Relaxed structures from a DFT study of GaMe3 adsorbed on hydroxylated α-Al2O3(1-102), with 4.1 terminal OH and 4.1 bridging OH per nm²

They can include metastable forms and reference structures, such as a clean host or a free molecule. Learned potentials proposed many of the starting structures, and made any amorphous part.

A slab (Al60C3GaH29O100), relaxed in r2SCAN+rVV10 with the first 65 atoms held:
193
Lattice="10.7983 0 0 0.6738 11.2722 0 0 0 34" pbc="T T F"
H 9.309 0.597 5
H 5.128 2.852 5.002
H 0.938 5.106 5
H 7.551 7.364 5.001
H 3.372 9.616 5.002
O 9.184 0.006 5.743
O 5 2.26 5.744
O 0.815 4.515 5.743
O 7.428 6.771 5.744
O 3.245 9.024 5.744
H 6.199 1.309 6.363
H 2.016 3.564 6.362
H 8.631 5.818 6.363
H 4.444 8.073 6.362
H 11.059 10.328 6.363
O 6.59 0.655 7.027
O 2.405 2.909 7.026
O 9.019 5.164 7.027
O 4.834 7.418 7.027
O 0.65 9.673 7.026
O 1.938 0.255 7.116
O 8.552 2.51 7.116
O 4.368 4.764 7.116
O 10.981 7.018 7.116
O 6.796 9.273 7.116
Al 8.48 0.653 7.254
Al 4.296 2.907 7.255
Al 10.91 5.162 7.255
Al 6.725 7.416 7.255
Al 2.541 9.671 7.255
Al 1.013 1.689 7.575
Al 7.627 3.944 7.575
Al 3.443 6.198 7.575
Al 10.056 8.452 7.575
Al 5.872 10.707 7.576
O 10.252 0.896 8.113
O 4.387 1.123 8.067
O 6.068 3.151 8.114
O 0.202 3.378 8.067
O 1.883 5.405 8.114
O 6.816 5.633 8.067
O 8.497 7.659 8.114
O 2.631 7.887 8.067
O 4.312 9.914 8.114
O 9.245 10.141 8.067
Al 2.867 0.288 8.807
Al 9.481 2.543 8.807
Al 5.297 4.797 8.807
Al 1.112 7.052 8.807
Al 7.726 9.306 8.807
Al 6.195 1.466 8.877
Al 2.01 3.721 8.877
Al 8.624 5.976 8.878
Al 4.439 8.23 8.877
Al 11.053 10.484 8.877
O 7.992 1.322 9.22
O 1.819 1.793 9.235
O 3.807 3.576 9.22
O 8.433 4.047 9.235
O 10.421 5.831 9.22
O 4.249 6.301 9.235
O 6.236 8.085 9.22
O 10.862 8.556 9.235
O 2.051 10.34 9.22
O 6.678 10.811 9.236
O 10.095 2.155 10.535
O 5.91 4.41 10.537
O 1.725 6.665 10.541
O 8.343 8.917 10.536
O 4.155 11.168 10.538
O 5.491 1.722 10.556
O 1.308 3.978 10.558
O 7.922 6.231 10.556
O 3.735 8.482 10.56
O 10.352 10.739 10.557
Al 8.589 0.925 10.899
Al 1.105 2.06 10.93
Al 4.399 3.179 10.901
Al 7.719 4.317 10.929
Al 11.022 5.44 10.905
Al 3.53 6.57 10.93
Al 6.832 7.687 10.901
Al 10.154 8.821 10.932
Al 2.645 9.939 10.901
Al 5.963 11.076 10.93
O 7.098 0.095 11.627
O 1.231 0.346 11.609
O 2.911 2.347 11.628
O 7.844 2.605 11.608
O 9.528 4.606 11.63
O 3.658 4.859 11.61
O 5.339 6.86 11.635
O 10.278 7.113 11.623
O 1.159 9.108 11.636
O 6.09 9.364 11.609
Al 3.035 0.634 12.308
Al 6.353 1.775 12.333
Al 9.652 2.894 12.306
Al 2.167 4.029 12.342
Al 5.464 5.146 12.308
Al 8.79 6.277 12.345
Al 1.281 7.402 12.342
Al 4.6 8.532 12.344
Al 7.906 9.654 12.302
Al 11.211 10.789 12.341
O 4.844 0.544 12.702
O 9.448 0.977 12.678
O 0.66 2.794 12.699
O 5.263 3.23 12.68
O 7.274 5.052 12.701
O 1.084 5.487 12.693
O 3.091 7.312 12.721
O 7.696 7.735 12.675
O 9.714 9.554 12.705
O 3.51 9.987 12.688
O 2.318 0.899 14.001
O 6.944 1.378 14.017
O 8.929 3.156 14.001
O 2.766 3.621 14.016
O 4.742 5.415 13.999
O 9.383 5.885 14.027
O 5.197 8.154 14.033
O 7.186 9.921 13.988
O 1.015 10.4 14.02
O 0.607 7.66 14.057
Al 5.469 0.151 14.422
Al 8.736 1.239 14.35
Al 1.267 2.408 14.428
Al 4.56 3.489 14.36
Al 7.885 4.658 14.429
Al 0.395 5.765 14.388
Al 3.667 6.901 14.45
Al 7.009 7.991 14.352
Al 10.349 9.143 14.436
Al 2.801 10.235 14.364
O 4.698 1.808 15.134
O 0.495 4.051 15.113
O 7.114 6.308 15.115
O 9.54 10.834 15.107
O 10.54 1.577 15.171
O 6.364 3.831 15.164
O 2.183 6.055 15.207
O 8.809 8.331 15.155
O 2.947 8.583 15.198
O 4.617 10.602 15.168
Al 3.139 1.019 15.642
Al 8.004 10.019 15.64
Al 9.739 3.267 15.662
Al 5.557 5.512 15.65
Al 1.391 7.766 15.88
Al 4.752 8.789 15.908
Al 6.447 2.03 15.993
Al 2.262 4.279 15.993
Al 8.879 6.546 15.975
Al 11.279 11.076 15.964
O 6.385 0.166 16.113
O 2.198 2.428 16.109
O 8.798 4.69 16.126
O 4.635 6.946 16.111
O 11.202 9.237 16.11
O 8.333 2.05 16.229
O 4.16 4.298 16.217
O 10.75 6.524 16.236
O 6.624 8.794 16.185
O 2.397 11.078 16.216
H 8.734 1.387 16.88
H 4.552 3.647 16.882
H 11.095 5.855 16.898
H 7.026 8.133 16.855
H 2.729 10.464 16.898
H 2.74 7.142 17.358
O 9.934 0.448 17.494
O 5.65 2.587 17.492
O 1.51 4.798 17.52
O 8.164 7.218 17.475
O 4.323 9.438 17.579
H 1.704 8.652 17.811
H 4.999 10.07 17.851
C 2.146 7.697 18.095
H 1.409 4.133 18.202
H 7.951 6.647 18.214
H 10.468 11.123 18.229
H 6.123 2.752 18.307
H 1.421 7.052 18.576
H 5.228 6.327 18.702
Ga 3.705 8.332 19.206
C 5.175 7.054 19.516
H 6.133 7.579 19.578
H 2.647 10.528 20.044
H 5.041 6.51 20.454
C 3.31 9.778 20.485
H 4.218 10.287 20.817
H 2.815 9.39 21.378

A slab (Al60C3GaH29O100), relaxed in r2SCAN+rVV10 with the first 65 atoms held:
193
Lattice="10.7983 0 0 0.6738 11.2722 0 0 0 34" pbc="T T F"
H 9.309 0.597 5
H 5.128 2.852 5.002
H 0.938 5.106 5
H 7.551 7.364 5.001
H 3.372 9.616 5.002
O 9.184 0.006 5.743
O 5 2.26 5.744
O 0.815 4.515 5.743
O 7.428 6.771 5.744
O 3.245 9.024 5.744
H 6.199 1.309 6.363
H 2.016 3.564 6.362
H 8.631 5.818 6.363
H 4.444 8.073 6.362
H 11.059 10.328 6.363
O 6.59 0.655 7.027
O 2.405 2.909 7.026
O 9.019 5.164 7.027
O 4.834 7.418 7.027
O 0.65 9.673 7.026
O 1.938 0.255 7.116
O 8.552 2.51 7.116
O 4.368 4.764 7.116
O 10.981 7.018 7.116
O 6.796 9.273 7.116
Al 8.48 0.653 7.254
Al 4.296 2.907 7.255
Al 10.91 5.162 7.255
Al 6.725 7.416 7.255
Al 2.541 9.671 7.255
Al 1.013 1.689 7.575
Al 7.627 3.944 7.575
Al 3.443 6.198 7.575
Al 10.056 8.452 7.575
Al 5.872 10.707 7.576
O 10.252 0.896 8.113
O 4.387 1.123 8.067
O 6.068 3.151 8.114
O 0.202 3.378 8.067
O 1.883 5.405 8.114
O 6.816 5.633 8.067
O 8.497 7.659 8.114
O 2.631 7.887 8.067
O 4.312 9.914 8.114
O 9.245 10.141 8.067
Al 2.867 0.288 8.807
Al 9.481 2.543 8.807
Al 5.297 4.797 8.807
Al 1.112 7.052 8.807
Al 7.726 9.306 8.807
Al 6.195 1.466 8.877
Al 2.01 3.721 8.877
Al 8.624 5.976 8.878
Al 4.439 8.23 8.877
Al 11.053 10.484 8.877
O 7.992 1.322 9.22
O 1.819 1.793 9.235
O 3.807 3.576 9.22
O 8.433 4.047 9.235
O 10.421 5.831 9.22
O 4.249 6.301 9.235
O 6.236 8.085 9.22
O 10.862 8.556 9.235
O 2.051 10.34 9.22
O 6.678 10.811 9.236
O 10.099 2.154 10.536
O 5.91 4.405 10.538
O 1.726 6.664 10.535
O 8.339 8.919 10.537
O 4.154 11.174 10.541
O 5.491 1.719 10.56
O 1.309 3.976 10.557
O 7.92 6.231 10.557
O 3.737 8.487 10.558
O 10.352 10.74 10.556
Al 8.588 0.923 10.9
Al 1.112 2.057 10.932
Al 4.401 3.175 10.901
Al 7.719 4.312 10.93
Al 11.018 5.434 10.899
Al 3.535 6.569 10.929
Al 6.828 7.688 10.901
Al 10.148 8.826 10.929
Al 2.653 9.949 10.905
Al 5.959 11.079 10.93
O 7.095 0.097 11.635
O 1.235 0.349 11.623
O 2.915 2.345 11.636
O 7.845 2.6 11.609
O 9.527 4.604 11.627
O 3.66 4.854 11.609
O 5.34 6.856 11.628
O 10.274 7.114 11.608
O 1.159 9.114 11.63
O 6.087 9.368 11.61
Al 3.036 0.638 12.342
Al 6.356 1.769 12.344
Al 9.661 2.89 12.302
Al 2.169 4.026 12.341
Al 5.464 5.143 12.308
Al 8.782 6.284 12.333
Al 1.283 7.403 12.306
Al 4.596 8.537 12.342
Al 7.894 9.655 12.308
Al 11.219 10.786 12.345
O 4.847 0.548 12.721
O 9.452 0.971 12.675
O 0.671 2.791 12.704
O 5.266 3.224 12.688
O 7.274 5.052 12.702
O 1.079 5.485 12.678
O 3.089 7.303 12.699
O 7.692 7.739 12.68
O 9.704 9.56 12.7
O 3.514 9.996 12.692
O 6.953 1.391 14.033
O 8.942 3.158 13.987
O 2.771 3.636 14.019
O 4.748 5.408 14.001
O 9.373 5.886 14.016
O 0.56 7.665 14.001
O 5.196 8.13 14.016
O 7.171 9.924 13.999
O 1.014 10.394 14.027
O 2.363 0.896 14.056
Al 5.423 0.137 14.449
Al 8.765 1.227 14.352
Al 1.307 2.38 14.435
Al 4.556 3.472 14.364
Al 7.899 4.659 14.422
Al 0.367 5.748 14.35
Al 3.696 6.917 14.428
Al 6.989 7.997 14.36
Al 10.314 9.167 14.429
Al 2.825 10.274 14.388
O 0.497 4.071 15.107
O 7.128 6.316 15.134
O 2.925 8.56 15.113
O 9.544 10.816 15.115
O 10.565 1.567 15.155
O 4.703 1.819 15.198
O 6.373 3.839 15.168
O 2.171 6.086 15.171
O 8.793 8.339 15.164
O 4.612 10.563 15.207
Al 9.76 3.255 15.639
Al 5.568 5.528 15.641
Al 7.987 10.021 15.65
Al 1.37 7.776 15.662
Al 3.147 1.002 15.88
Al 6.509 2.026 15.908
Al 2.235 4.313 15.964
Al 8.876 6.539 15.993
Al 4.692 8.787 15.993
Al 11.308 11.055 15.975
O 6.391 0.182 16.111
O 2.158 2.474 16.11
O 8.814 4.675 16.112
O 4.628 6.937 16.108
O 11.228 9.199 16.125
O 8.38 2.03 16.184
O 4.152 4.315 16.215
O 10.762 6.559 16.229
O 6.589 8.808 16.217
O 2.381 11.032 16.236
H 8.783 1.37 16.855
H 4.484 3.701 16.898
H 0.364 5.896 16.88
H 6.981 8.157 16.883
H 2.727 10.363 16.897
H 4.504 0.383 17.356
O 9.92 0.455 17.474
O 1.565 4.957 17.493
O 8.078 7.096 17.491
O 3.94 9.308 17.52
O 6.082 2.675 17.58
H 3.465 1.893 17.806
H 6.759 3.308 17.85
C 3.904 0.936 18.09
H 1.426 4.361 18.23
H 3.835 8.643 18.201
H 10.379 11.159 18.215
H 8.546 7.247 18.312
H 3.177 0.292 18.569
H 7.655 10.845 18.708
Ga 5.459 1.575 19.206
C 6.921 0.291 19.53
H 7.88 0.811 19.614
H 4.387 3.769 20.027
C 5.053 3.027 20.475
H 7.441 11.008 20.459
H 5.959 3.543 20.804
H 4.56 2.645 21.372

A slab (Al60C3GaH29O100), relaxed in r2SCAN+rVV10 with the first 65 atoms held:
193
Lattice="10.7983 0 0 0.6738 11.2722 0 0 0 34" pbc="T T F"
H 9.309 0.597 5
H 5.128 2.852 5.002
H 0.938 5.106 5
H 7.551 7.364 5.001
H 3.372 9.616 5.002
O 9.184 0.006 5.743
O 5 2.26 5.744
O 0.815 4.515 5.743
O 7.428 6.771 5.744
O 3.245 9.024 5.744
H 6.199 1.309 6.363
H 2.016 3.564 6.362
H 8.631 5.818 6.363
H 4.444 8.073 6.362
H 11.059 10.328 6.363
O 6.59 0.655 7.027
O 2.405 2.909 7.026
O 9.019 5.164 7.027
O 4.834 7.418 7.027
O 0.65 9.673 7.026
O 1.938 0.255 7.116
O 8.552 2.51 7.116
O 4.368 4.764 7.116
O 10.981 7.018 7.116
O 6.796 9.273 7.116
Al 8.48 0.653 7.254
Al 4.296 2.907 7.255
Al 10.91 5.162 7.255
Al 6.725 7.416 7.255
Al 2.541 9.671 7.255
Al 1.013 1.689 7.575
Al 7.627 3.944 7.575
Al 3.443 6.198 7.575
Al 10.056 8.452 7.575
Al 5.872 10.707 7.576
O 10.252 0.896 8.113
O 4.387 1.123 8.067
O 6.068 3.151 8.114
O 0.202 3.378 8.067
O 1.883 5.405 8.114
O 6.816 5.633 8.067
O 8.497 7.659 8.114
O 2.631 7.887 8.067
O 4.312 9.914 8.114
O 9.245 10.141 8.067
Al 2.867 0.288 8.807
Al 9.481 2.543 8.807
Al 5.297 4.797 8.807
Al 1.112 7.052 8.807
Al 7.726 9.306 8.807
Al 6.195 1.466 8.877
Al 2.01 3.721 8.877
Al 8.624 5.976 8.878
Al 4.439 8.23 8.877
Al 11.053 10.484 8.877
O 7.992 1.322 9.22
O 1.819 1.793 9.235
O 3.807 3.576 9.22
O 8.433 4.047 9.235
O 10.421 5.831 9.22
O 4.249 6.301 9.235
O 6.236 8.085 9.22
O 10.862 8.556 9.235
O 2.051 10.34 9.22
O 6.678 10.811 9.236
O 10.095 2.154 10.535
O 5.913 4.409 10.537
O 1.724 6.665 10.536
O 8.337 8.916 10.542
O 4.159 11.171 10.536
O 5.494 1.72 10.557
O 1.307 3.978 10.555
O 7.921 6.232 10.561
O 3.737 8.486 10.556
O 10.348 10.736 10.558
Al 8.586 0.922 10.901
Al 1.105 2.058 10.929
Al 4.405 3.177 10.899
Al 7.721 4.314 10.93
Al 11.015 5.435 10.9
Al 3.533 6.57 10.928
Al 6.835 7.693 10.904
Al 10.144 8.825 10.931
Al 2.647 9.942 10.901
Al 5.969 11.075 10.933
O 7.098 0.09 11.635
O 1.231 0.346 11.608
O 2.915 2.348 11.625
O 7.844 2.602 11.609
O 9.525 4.605 11.634
O 3.661 4.858 11.606
O 5.343 6.859 11.629
O 10.272 7.113 11.614
O 1.154 9.113 11.631
O 6.094 9.366 11.623
Al 3.045 0.635 12.305
Al 6.355 1.769 12.342
Al 9.652 2.888 12.307
Al 2.17 4.027 12.331
Al 5.468 5.146 12.304
Al 8.782 6.283 12.345
Al 1.278 7.404 12.311
Al 4.6 8.534 12.34
Al 7.896 9.656 12.338
Al 11.213 10.788 12.342
O 4.853 0.536 12.706
O 9.448 0.971 12.679
O 0.663 2.798 12.695
O 5.266 3.229 12.679
O 7.276 5.054 12.71
O 1.08 5.485 12.679
O 3.088 7.305 12.699
O 7.698 7.739 12.7
O 9.704 9.56 12.716
O 3.508 9.99 12.678
O 2.327 0.905 13.992
O 6.954 1.376 14.02
O 8.935 3.156 13.996
O 2.766 3.633 14.01
O 4.753 5.412 13.996
O 9.383 5.891 14.034
O 0.563 7.672 14.008
O 5.192 8.137 14.019
O 1.009 10.399 14.024
O 7.21 9.911 14.053
Al 5.479 0.137 14.441
Al 8.745 1.22 14.36
Al 1.282 2.408 14.421
Al 4.557 3.481 14.354
Al 7.882 4.643 14.433
Al 0.394 5.737 14.36
Al 3.699 6.907 14.423
Al 6.996 8.014 14.382
Al 2.806 10.254 14.354
Al 10.305 9.179 14.452
O 10.558 1.578 15.142
O 4.687 1.807 15.118
O 0.508 4.055 15.119
O 2.926 8.563 15.116
O 6.365 3.828 15.168
O 2.185 6.08 15.165
O 7.121 6.312 15.157
O 8.802 8.318 15.231
O 4.615 10.585 15.161
O 9.553 10.825 15.153
Al 3.137 1.007 15.652
Al 9.754 3.248 15.651
Al 5.548 5.513 15.655
Al 1.372 7.773 15.666
Al 8.01 10.041 15.815
Al 8.923 6.526 15.929
Al 6.452 2.047 15.982
Al 2.275 4.291 15.985
Al 4.663 8.805 15.96
Al 11.342 11.083 15.973
O 6.352 0.207 16.121
O 2.206 2.438 16.11
O 8.819 4.675 16.111
O 4.62 6.944 16.117
O 11.252 9.214 16.13
O 8.353 2.037 16.207
O 4.163 4.295 16.207
O 10.791 6.548 16.211
O 6.546 8.779 16.201
O 2.428 11.056 16.194
H 8.756 1.409 16.881
H 4.56 3.644 16.872
H 0.384 5.9 16.886
H 6.817 8.12 16.869
H 2.815 10.405 16.866
H 9.192 9.581 17.377
O 10.079 0.543 17.485
O 5.766 2.716 17.492
O 1.566 4.941 17.486
O 3.993 9.447 17.488
O 8.284 6.909 17.61
H 8.013 6.067 17.995
H 7.455 9.784 18.047
H 5.642 2.138 18.245
H 3.817 8.848 18.215
C 8.524 9.742 18.243
H 10.059 0.02 18.286
H 1.477 4.387 18.261
H 0.637 8.222 18.627
H 8.806 10.69 18.694
Ga 8.946 8.038 19.221
H 11.118 6.623 19.315
C 10.878 7.685 19.399
H 6.618 7.545 20.217
H 11.243 8.023 20.373
C 7.646 7.407 20.56
H 7.787 6.348 20.791
H 7.753 7.954 21.5

A slab (Al60C3GaH29O100), relaxed in r2SCAN+rVV10 with the first 65 atoms held:
193
Lattice="10.7983 0 0 0.6738 11.2722 0 0 0 34" pbc="T T F"
H 9.309 0.597 5
H 5.128 2.852 5.002
H 0.938 5.106 5
H 7.551 7.364 5.001
H 3.372 9.616 5.002
O 9.184 0.006 5.743
O 5 2.26 5.744
O 0.815 4.515 5.743
O 7.428 6.771 5.744
O 3.245 9.024 5.744
H 6.199 1.309 6.363
H 2.016 3.564 6.362
H 8.631 5.818 6.363
H 4.444 8.073 6.362
H 11.059 10.328 6.363
O 6.59 0.655 7.027
O 2.405 2.909 7.026
O 9.019 5.164 7.027
O 4.834 7.418 7.027
O 0.65 9.673 7.026
O 1.938 0.255 7.116
O 8.552 2.51 7.116
O 4.368 4.764 7.116
O 10.981 7.018 7.116
O 6.796 9.273 7.116
Al 8.48 0.653 7.254
Al 4.296 2.907 7.255
Al 10.91 5.162 7.255
Al 6.725 7.416 7.255
Al 2.541 9.671 7.255
Al 1.013 1.689 7.575
Al 7.627 3.944 7.575
Al 3.443 6.198 7.575
Al 10.056 8.452 7.575
Al 5.872 10.707 7.576
O 10.252 0.896 8.113
O 4.387 1.123 8.067
O 6.068 3.151 8.114
O 0.202 3.378 8.067
O 1.883 5.405 8.114
O 6.816 5.633 8.067
O 8.497 7.659 8.114
O 2.631 7.887 8.067
O 4.312 9.914 8.114
O 9.245 10.141 8.067
Al 2.867 0.288 8.807
Al 9.481 2.543 8.807
Al 5.297 4.797 8.807
Al 1.112 7.052 8.807
Al 7.726 9.306 8.807
Al 6.195 1.466 8.877
Al 2.01 3.721 8.877
Al 8.624 5.976 8.878
Al 4.439 8.23 8.877
Al 11.053 10.484 8.877
O 7.992 1.322 9.22
O 1.819 1.793 9.235
O 3.807 3.576 9.22
O 8.433 4.047 9.235
O 10.421 5.831 9.22
O 4.249 6.301 9.235
O 6.236 8.085 9.22
O 10.862 8.556 9.235
O 2.051 10.34 9.22
O 6.678 10.811 9.236
O 10.093 2.156 10.536
O 5.908 4.407 10.542
O 1.73 6.662 10.536
O 8.34 8.917 10.535
O 4.158 11.173 10.537
O 5.493 1.723 10.561
O 1.308 3.977 10.556
O 7.919 6.228 10.558
O 3.739 8.484 10.557
O 10.35 10.742 10.555
Al 8.586 0.926 10.9
Al 1.104 2.062 10.928
Al 4.406 3.184 10.904
Al 7.715 4.316 10.931
Al 11.016 5.434 10.901
Al 3.54 6.566 10.932
Al 6.83 7.685 10.901
Al 10.148 8.821 10.929
Al 2.649 9.941 10.899
Al 5.966 11.078 10.93
O 7.096 0.096 11.634
O 1.232 0.349 11.606
O 2.914 2.35 11.629
O 7.843 2.604 11.614
O 9.524 4.604 11.631
O 3.665 4.857 11.623
O 5.343 6.853 11.635
O 10.274 7.11 11.608
O 1.159 9.111 11.625
O 6.089 9.366 11.609
Al 3.039 0.638 12.304
Al 6.353 1.774 12.345
Al 9.648 2.895 12.311
Al 2.171 4.025 12.34
Al 5.467 5.147 12.338
Al 8.784 6.279 12.342
Al 1.29 7.399 12.305
Al 4.599 8.533 12.342
Al 7.896 9.651 12.307
Al 11.213 10.791 12.331
O 4.847 0.546 12.71
O 9.45 0.976 12.679
O 0.659 2.796 12.699
O 5.269 3.23 12.7
O 7.275 5.051 12.716
O 1.079 5.481 12.678
O 3.098 7.3 12.706
O 7.692 7.735 12.679
O 9.706 9.561 12.695
O 3.511 9.992 12.678
O 2.324 0.903 13.996
O 6.954 1.382 14.033
O 8.932 3.163 14.007
O 2.763 3.628 14.019
O 9.379 5.891 14.024
O 0.572 7.669 13.992
O 5.199 8.139 14.019
O 7.18 9.92 13.996
O 1.01 10.396 14.01
O 4.781 5.402 14.053
Al 5.453 0.134 14.433
Al 8.764 1.229 14.36
Al 1.27 2.399 14.423
Al 4.567 3.505 14.383
Al 0.377 5.745 14.354
Al 3.723 6.9 14.441
Al 6.99 7.983 14.361
Al 10.325 9.171 14.422
Al 2.802 10.245 14.354
Al 7.876 4.67 14.452
O 0.498 4.054 15.116
O 8.803 8.341 15.142
O 2.931 8.57 15.118
O 9.551 10.818 15.119
O 10.554 1.571 15.165
O 4.692 1.804 15.158
O 6.372 3.809 15.231
O 2.186 6.077 15.161
O 7.123 6.316 15.152
O 4.61 10.591 15.168
Al 3.119 1.004 15.655
Al 9.742 3.264 15.666
Al 1.382 7.771 15.651
Al 7.999 10.012 15.652
Al 5.581 5.532 15.814
Al 6.494 2.017 15.929
Al 2.234 4.296 15.96
Al 8.913 6.574 15.972
Al 4.697 8.81 15.982
Al 11.318 11.054 15.984
O 6.391 0.166 16.111
O 2.191 2.436 16.117
O 8.823 4.705 16.129
O 4.596 6.97 16.121
O 11.249 9.201 16.11
O 8.363 2.038 16.211
O 4.117 4.271 16.201
O 10.798 6.548 16.194
O 6.598 8.8 16.207
O 2.408 11.059 16.207
H 8.753 1.391 16.886
H 4.388 3.613 16.87
H 0.386 5.897 16.866
H 7.001 8.171 16.88
H 2.804 10.408 16.872
H 6.758 5.078 17.378
O 9.934 0.431 17.486
O 1.563 4.938 17.488
O 8.323 7.305 17.485
O 4.01 9.479 17.492
O 5.86 2.401 17.612
H 5.592 1.559 17.999
H 5.023 5.274 18.052
H 1.387 4.34 18.215
C 6.092 5.234 18.247
H 3.887 8.901 18.246
H 8.301 6.782 18.285
H 10.518 11.148 18.26
H 9.015 3.74 18.612
H 6.373 6.183 18.697
Ga 6.529 3.531 19.219
H 8.716 2.134 19.293
C 8.466 3.193 19.385
H 4.215 3.021 20.237
H 8.832 3.528 20.359
C 5.247 2.891 20.57
H 5.398 1.833 20.8
H 5.359 3.439 21.509
